DFT results

With HSE06 ΔSCF, we obtain for an O atom (bonded to 3 Al at 1.78 to 1.87 Å; 6.0 Å into the amorphous Al2O3 from the interface) in a stack of Al2O3 on GaAs(001) with Ga termination (remark: atoms' shifts narrowly missed their lab check; one small model of the interface) a core-level O 1s binding-energy shift (relative to the mean line inside the amorphous Al2O3) of 0.47 eV.
Calculations on the H(i)–O(i) pair in bixbyite Y2O3 (charge +1, atom: O with 1 O at 1.48 Å and 3 Y at 2.21 to 2.35 Å, bonded to the defect's own O) with PBEsol ΔSCF on r2SCAN geometries (remark: such values missed their lab check) yield a core-level O 1s binding-energy shift (relative to the perfect crystal) of 2.90 eV.